Q: What does r2SCAN meta-GGA give for PtK2H4 in P4/mmm?
A: The formation energy is -0.47 eV per atom.

Task: estimate the r2SCAN meta-GGA result for ReMoN in P-6m2.
Answer: formation energy -0.27 eV per atom

Task: estimate the r2SCAN meta-GGA result for PbCuGd in P6_3mc.
Answer: formation energy -0.48 eV per atom

Task: estimate the DFT (PBE) result for Nb2Mn3Ga in P63/mmc.
Answer: formation energy -0.19 eV per atom

Q: What does vdW-DF-cx give for SmTlS2 in R-3m?
A: The formation energy is -1.52 eV per atom.

Task: estimate the r2SCAN+rVV10 result for Eu2SiN3 in Cmce.
Answer: formation energy -1.51 eV per atom

Q: What does r2SCAN meta-GGA give for Cr4NiB4H in Immm?
A: The formation energy is -0.29 eV per atom.

Q: What does r2SCAN+U give for MnSr2SbO6 in C2/m?
A: The formation energy is -2.53 eV per atom.

Task: estimate the r2SCAN meta-GGA result for Mn3As2 in P4_2/mcm.
Answer: formation energy -0.42 eV per atom

Task: estimate the r2SCAN+U result for NiCs2O3 in C2/c.
Answer: formation energy -1.12 eV per atom

Q: What does r2SCAN+rVV10 give for Tl2C15F2 in P1?
A: The formation energy is -0.37 eV per atom.

Q: What does r2SCAN meta-GGA give for FeVLiSi in F-43m?
A: The formation energy is -0.32 eV per atom.

Task: estimate the r2SCAN meta-GGA result for GaSrSiH in P-3m1.
Answer: formation energy -0.50 eV per atom

Q: What does r2SCAN+rVV10 give for K5NaP2 in Pmmn?
A: The formation energy is -0.38 eV per atom.

Q: What does HSEsol give for AgInS2 (silver indium sulfide) in Pna2_1?
A: The formation energy is -0.55 eV per atom.

Q: What does r2SCAN meta-GGA give for Li2AlRhS4 in P2/c?
A: The formation energy is -1.19 eV per atom.